First-principles data

scandium silver aluminum silicide (Sc4AgAlSi4) (space group P4/m, #83), (100) facet
functional: r2SCAN meta-GGA
vacuum work function: 4.02 eV

cadmium zinc oxide (Cd4ZnO5) (space group R3m, #160)
functional: HSE06 hybrid DFT
V/N: 15.4 Å^3/atom

hafnium titanium carbide (Hf2TiC3) (space group P-3m1, #164), Cl(i)
functional: r2SCAN meta-GGA
change in total cell magnetisation on addition of one chlorine atom: 0.00 Bohr magnetons

elpasolite Rb2KFeF6
functional: r²SCAN+U
calculated VBM–CBM gap: 3.96 eV

magnesium manganese fluoride (Mg2MnF6) (space group P-31m, #162)
functional: HSE06 hybrid DFT
calculated VBM–CBM gap: 6.14 eV

BaSi7P10 (space group P1, #1)
functional: r2SCAN meta-GGA
mass per unit volume: 2.88 g/cc
E_hull (compound itself excluded from the hull): -41 meV per atom
atomisation energy per atom: 4.19 eV per atom

Mn6Si2B (space group P-62m, #189), (10-10) facet
functional: r2SCAN meta-GGA
DFT-r2SCAN adsorption energy of atomic hydrogen: -0.84 eV
DFT-r2SCAN adsorption energy of atomic nitrogen: -0.95 eV
r²SCAN adsorption energy difference ΔE_H* − ΔE_N*: 0.11 eV

cation-ordered orthorhombic ZnTiN2, start: r²SCAN
functional: GW (G0W0@r²SCAN)
calculated VBM–CBM gap: 3.61 eV

magnesium boride (MgB7) (space group Imma, #74)
functional: r2SCAN meta-GGA
mass per unit volume: 2.64 g/cc
E_hull (compound itself excluded from the hull): -30 meV per atom
atomisation energy per atom: 5.79 eV per atom
experimental value: density = 2.59 g/cm³ (MgAlB14 type, powder)

Lu8Y7MoO18(O2)7 (space group Cm)
functional: r2SCAN meta-GGA
mass per unit volume: 7.31 g/cc
E_hull (compound itself excluded from the hull): 118 meV per atom
atomisation energy per atom: 6.44 eV per atom

kirschsteinite (CaFeSiO4)
functional: r²SCAN+U
bulk modulus K: 115 GPa

TaCoIr (space group P63/mmc), double counting: fixed, kelvin: 600
functional: r²SCAN+DMFT at 600 K with a fixed double counting, paramagnetic
DMFT gap in the paramagnetic phase: 0.0 eV
m*/m_band (DMFT): 1.21
Sommerfeld coefficient γ per formula unit from DMFT: 5.5 mJ/(mol K²)
DMFT long-time local moment along one axis in the paramagnetic state, maximum over sites: 0.17 Bohr magnetons
highest DMFT-calculated instantaneous local moment along the quantization axis: 1.38 Bohr magnetons

thallium gadolinium molybdenum oxide (TlGd7Mo12O48) (space group Cm, #8)
functional: r²SCANh
E_g (r2SCANh): 3.84 eV

calcium palladium nitride (Ca3PdN) (space group Pm-3m, #221), (100) facet
functional: r2SCAN meta-GGA
specific surface energy: 0.71 J/m^2

diopside (CaMgSi2O6) (space group C2/c, #15)
functional: r²SCAN+U, scaled to measurement
photoluminescence (PL) emission energy of divalent manganese from r2SCAN with a Hubbard U correction: 1.82 eV

Sc-Rh-Ga compound Sc5Rh2Ga4 (space group Pbam, #55), (120) facet
functional: r2SCAN meta-GGA
specific surface energy: 1.52 J/m^2

CdInPSe (space group R3m)
functional: r2SCAN meta-GGA
bulk modulus K: 59 GPa

Cu2MgSiTe2S2 (space group C2, #5)
functional: r2SCAN meta-GGA
net spin moment: 0.00 μ_B/atom

Lu3Pt5 (space group P-62m)
functional: r2SCAN meta-GGA
net spin moment: 0.00 μ_B/atom

Y16MgRu15O48 (space group P-1)
functional: r2SCAN meta-GGA
modulus of rigidity: 69 GPa
Young's modulus E: 185 GPa

Fe-Co-Al compound Fe14CoAl (space group Cmmm, #65)
functional: r2SCAN meta-GGA
lowest antisite pair formation energy: -0.19 eV

Ga4SiO8 (space group C2/m, #12), Cl(i)
functional: r²SCAN, against HSE06's band edges
position of the defect's donor level below E_CBM: 2.30 eV
acceptor CTL w.r.t. VBM: 2.29 eV
deepest defect transition level, from the nearer of the VBM and CBM: 2.29 eV

thallium tin bromide (TlSn2Br5) (space group I4/mcm, #140), (101) facet
functional: the study of adsorption in HSE06 (starting from r²SCAN+rVV10's structures)
CO adsorption energy (HSE06): -0.05 eV

terbium palladium germanide (TbPdGe) (space group Pnma, #62), (210) facet
functional: r2SCAN meta-GGA
specific surface energy: 1.34 J/m^2